Calculated properties

Formula & Symmetry & System & Functional & Lowest optical-branch frequency at the BZ center (negative for an imaginary mode) [cm-1] \\
\hline
Ti$_3$WN$_4$ & P$\bar{3}$m1, trigonal & - & PET-OMAD-S (machine-learned potential) & 111.6 \\
CdCl2-type CoCl2 & R-3m & -0.8% uniaxial strain along [11-20] & rVV10 & 151.0 \\